First-principles data

Formula, Space group, Case, Method, Remark, Result
quartz (O2Si), "P3221, trigonal", "Ag at an interstitial site, charge +2, spin 1/2, about C2 symmetry, nucleus: O with 2 Si at 1.63 to 1.66 Å and 1 Ag at 2.50 Å, 2.5 Å from the atom with the most spin, mean of 2 alike", DFT-HSE06, -, ¹⁷O isotropic hyperfine coupling constant -14.7 MHz; ¹⁷O axial hyperfine parameter b with A∥ = a + 2b -4.69 MHz; quadrupolar coupling constant χ of oxygen-17 -4.99 MHz; ηQ 0.83; spin density integrated over the atom's Voronoi cell 0.024 electrons; s-projected spin magnetization within the atom's PAW sphere 0.002 electrons
monoclinic HfO2, -, "Mo at an interstitial site, charge +3, spin 1/2, about C1 symmetry, nucleus: O with 1 Mo at 2.04 Å and 4 Hf at 2.13 to 2.50 Å, 2.04 Å from the atom with the most spin", PBEsol on HSE06 geometries, -, ¹⁷O isotropic hyperfine coupling constant -3.26 MHz; ¹⁷O axial hyperfine parameter b with A∥ = a + 2b -6.25 MHz; quadrupolar coupling constant χ of oxygen-17 -2.82 MHz; spin density integrated over the atom's Voronoi cell 0.046 electrons
alpha-Al2O3, R-3c, "vacancy of O next to a vacancy of O, charge +1, spin 1/2, about Ci symmetry, nucleus: O with 4 Al at 1.85 to 2.00 Å, 1.95 Å from the atom with the most spin, mean of 2 alike", r2SCAN on HSE06 geometries, in a test radical the isotropic part was over 25% off the all-electron value, ¹⁷O isotropic hyperfine coupling constant -24.5 MHz; ¹⁷O axial hyperfine parameter b with A∥ = a + 2b -3.87 MHz